When CoO [No. 12] (transition: Curie) is calculated with r2SCAN linear response, the mean-field Curie temperature by linear response is 431 K and the magnon bandwidth by linear response is 112 meV.